First-principles data

formula	symmetry	case	theory	remark	result
ScIr2In	P4/mmm	-	vdW-DF-cx	-	mean density of states in a window of roughly ±0.4 eV centred on E_F 0.226 states/eV per atom
SbTe	P-3m1	substitutional tantalum on the antimony site (site 1 of 3), site fraction 1/18	MS-B86bl	doubtful: the moment doesn't fit the electron count, so bands are partly filled on this k-mesh	cell spin magnetic moment 1.87 μ_B; largest local magnetic moment (spin contribution) 1.029 μ_B
Ti2NbIn	Fm-3m	Zn substituting for In, 1 in 8	r²SCAN	-	unit-cell edge length a 6.570 angstrom; doped-site bond distance d_avg, averaged over the 8 nearest neighbours 2.765 angstrom; ΔV/V (per-atom volumes) -1.111 %
Y3Pd4Ga4	C2/m	Cd substituting for Ga, 1 in 12	r²SCAN	-	mean density of states in a window of roughly ±0.4 eV centred on E_F 0.521 states/eV per atom